CCSD(T)//ωB97X-D3(BJ) gives the gas-phase reaction e + TiF2(OH)2 → OH⁺ + TiF2(OH) + 2e (remark: not checked against measurements) a thermodynamic threshold (T = 0 K) of 17.54 eV. r²SCAN+rVV10 predicts that magnesium-doped ZrO2 in the polar Pca2_1 phase, Mg on 6.25% of cation sites with compensating V_O on 3.12% of O sites ((111) film, biaxial strain ε = 0%, one quasi-random cation arrangement in a Zr30Mg2O62 cell) (remark: not checked against measurements) has an average ion-clamped dielectric constant ε∞ of 4.89. r²SCAN + T-matrix and Boltzmann transport predicts that the point defect O_C in 4H-silicon carbide (4H, hexagonal carbon site, +1 charge state with 1 unpaired electron, defect density 1e20 cm⁻³, electron-phonon scattering neglected, isotropic average) (remark: this method missed its lab check on dopants that give free carriers; the defect's scattering is probably a little low; leaves out scattering by the defect's spin or reorientation) has a thermal conductivity (lattice part, 200 K) of 364 W/m·K, a thermal conductivity (lattice part, 400 K) of 151 W/m·K and a thermal conductivity (lattice part, 600 K) of 101 W/m·K. LAK + Landauer transport gives NiSi (MnP-type) (011) twin GB with H interstitials (1.51 solute atoms/nm²) (remark: the same calculation in r2SCAN missed its lab check on pure metals' clean boundaries; may not be converged) a ΔRA relative to the clean boundary of -0.010 fΩ m², a specific resistance of 1.88 fΩ m², a mean reflection coefficient for electrons of 51.2 % and a Landauer G/A of 0.2729 ×10¹⁵ S/m². RPBE//rev-vdW-DF2 gives Mo4P3 in Pnma, No. 62 (remark: not checked against measurements) a ΔGf at T = 200 °C (harmonic, reference states: solid Mo, black P) of -0.542 eV atom⁻¹, a ΔGf at T = 300 °C (harmonic, reference states: solid Mo, black P) of -0.539 eV atom⁻¹ and a ΔGf at T = 400 °C (harmonic, reference states: solid Mo, black P) of -0.537 eV atom⁻¹. TASK gives an N dangling bond (backed by three Ga) near the interface of SiO2 on the polar faces of GaN (1.1 Å into the GaN from interface 2, the N face, (000-1), of GaN against SiO2) (remark: one site in one model; the same calculation in HSE06 failed its lab check on Si and SiC) a (0/-1) charge transition level above the VBM of GaN of 1.08 eV. transition-state theory with Eckart tunneling on ωB97M-V//ωB97X-D3(BJ) predicts that the gas-phase reaction WCl5 + Si(OH)2(OSiH3)2 → W(OSi(OH)(OSiH3)2)Cl4 + HCl (second reactant: a molecular model of a geminal silanol; surface modeled: silica) (remark: not checked against measurements; overstated, as the saddle lies below the reactants; strong spin-orbit coupling is left out) has a log10 of the reaction efficiency k/k_coll at 100 °C in the high-pressure limit of -4.7, a log10 of the reaction efficiency k/k_coll at 200 °C in the high-pressure limit of -5.2, a log10 of the reaction efficiency k/k_coll at 300 °C in the high-pressure limit of -5.5 and a log10 of the reaction efficiency k/k_coll at 400 °C in the high-pressure limit of -5.7. ωB97X-D3(BJ) gives the transition state of the gas-phase protolysis GeCl4 + HCOOH → GeCl3OCHO + HCl (singlet path) a H-Cl distance (forming bond) of 1.52 Å and a MBO(H···Cl) for the bond being formed of 0.56. HSE gives an Al_Zn-N_O pair in InGaZnO4 (IGZO) in P2/m, No. 10 (Ga and Zn ordered in rows, charge +1, spin 1/2, on the O site with 2 Ga and 2 Zn at a mean 2.03 Å, about Cs symmetry, nucleus: Al with 4 O at 1.79 to 2.22 Å and 1 N at 1.91 Å, part of the defect, 1.91 Å from the atom with the most spin) (remark: the isotropic part lacks core polarization) a smallest-magnitude principal value of the ²⁷Al hyperfine tensor of -31.2 MHz, an intermediate-magnitude principal value of the ²⁷Al hyperfine tensor of -33.9 MHz and a largest-magnitude principal value of the ²⁷Al hyperfine tensor of -33.9 MHz. rev-vdW-DF2//r²SCAN+rVV10 gives the reaction Si-H* + SnCl4 → Si-SnCl3* + HCl on H/Si(110) (1 H on each first-layer Si) (lateral cell area: 1.25 nm²) (remark: not checked against measurements) a reaction energy from the separated reactants to the adsorbed products of -0.40 eV, a reaction energy from the separated reactants to the separated products of -0.14 eV and a by-product desorption energy of 0.26 eV. r²SCAN+rVV10 predicts that a top Hf atom (originally bonded to 6 F) carrying 2 OCH3 (the surface has 2 F fewer) on HfF4(100) surface (lateral cell area of 1.52 nm²) (remark: a state may be metastable) has a Bader charge of the Hf atom of 2.81 e, a total Bader charge of the ligands of -1.17 e, an outward movement of the Hf atom of 0.02 Å, a shortest surface bond of the Hf atom of 2.05 Å and a number of remaining Hf–surface bonds of 4. r²SCAN predicts that Si-doped polar orthorhombic ZrO2 (Pca2₁) with Si on 6.25% of cation sites ((001) epitaxial film, -2% biaxial strain, alloy modeled by one Zr30Si2O64 SQS, polarization reversal of 32 formula units along the lowest path found without constraints) (remark: not checked against measurements; the path passes a structure below both polar states) has a polarization reversal barrier of 3.2 meV per formula unit.